Simulation summary

[PBEsol ΔSCF on r2SCAN geometries] amorphous Al2O3 between TiN(001) electrodes, Al atom (bonded to 4 O at 1.81 to 1.99 Å and 1 N at 1.93 Å; 2.0 Å into the amorphous Al2O3 from the electrode's outer plane) in a stack (remark: atoms' shifts narrowly missed their lab check; one small model of the interface; the stack has a lower, rebuilt form; the oxide's binding energies are probably too high): Al 2p binding energy relative to the Fermi level, calibrated to one measured line = 75.19 eV
[r2SCAN-D4//ωB97X-D3(BJ)] the gas-phase dissociative ionization e⁻ + C2H5 → CH3CH⁺ (rearranged) + H + 2 e⁻, parent molecule: ethyl radical (remark: not checked against measurements): thermochemical reaction threshold ΔE(0 K) = 11.93 eV